TiTa₂N in #129 by PBEsol => DOS near EF (about ±0.2 eV) 0.607 states/eV per atom, modulus of rigidity (Hill average) 72.73 GPa, isotropic Young's modulus in the Voigt–Reuss–Hill (VRH) scheme 196.7 GPa, C11 321.6 GPa, C12 132.8 GPa, C13 193.0 GPa
SnGe4 in Imma, +1.2% biaxial strain in the (100) plane by SOGGA => DOS near EF (about ±0.2 eV) 0.075 states/eV per atom